Simulation summary

Pd8InAl2 [C2/m], (100) surface, 12.9 Å film; r²SCAN+D3(BJ); electron work function 4.4 eV
Bi4Ba3O12 [Im-3, No. 204], neutral barium vacancy, calculated in a cell of 38 atoms; PBEsol; near-Fermi-level density of states (DOS, window half-width ≈ 0.4 eV) 0.162 states/eV per atom
Hf2ZrS4Se2 [C2], sheet, 1 layer; r2SCAN (remark: doubtful: it includes the strain energy of another functional's geometry); E_f -1.7 eV/atom
RbGeF2Cl [P21/m, No. 11], oxygen dopant on a chlorine site, sublattice concentration 1/6; HSE06 (remark: doubtful: it includes the strain energy of another functional's geometry); substitution energy E_sub 0.5 eV
Fe2LaKO6 [P4/mmm, No. 123], neutral lanthanum on the potassium site, calculated in a cell of 40 atoms; r2SCAN; avg. 1NN radial relaxation around the defect (+ outward, − inward) -0.089 Å; maximum displacement of a host atom from its unrelaxed position 0.120 Å
Bi2Cu2CaO4Se2 [I4/mmm, No. 139], neutral selenium vacancy, 33-atom supercell, referenced to the pure elements; rVV10; ΔEf 1.4 eV
Zn2Cd3Mg3S8 [P-4, No. 81], neutral zinc vacancy (site 2 of 2), calculated in a cell of 32 atoms; WC; net magnetic moment of the simulation cell (spin only) 2 Bohr magnetons; maximum spin magnetic moment on a single atom 0.471 Bohr magnetons
HgCd3SrBa [R3m, No. 160]; PET-OMAD-S (machine-learned potential); E_f -0.4 eV/atom
ordered Mg0.5Zn0.5S (100) [Pmn21, No. 31], 11.7 Å thick; HSE06; ionization potential 6.9 eV
HfSc6MgN8 [C2/m, No. 12], neutral nitrogen vacancy (next to 2 Hf and 4 Sc), 48-atom supercell, referenced to the pure elements; PBEsol; ΔEf 3.6 eV
Y5P4S, (100) surface slab, t_film ≈ 9 Å, surface ∥ parent {310}_cubic; PBEsol; lattice parameter a 5.577 Å; b-axis lattice constant 8.819 Å; average nearest-neighbour interatomic distance 2.704 Å; z_max − z_min of the atomic positions 8.076 Å
ordered Si0.5Ge0.375Sn0.125 [Amm2, No. 38], neutral silicon vacancy (next to 2 Ge, 1 Si and 1 Sn), 32-atom supercell, referenced to the pure elements; r²SCAN+SOC (remark: doubtful: it includes the strain energy of another functional's geometry); ΔEf 1.6 eV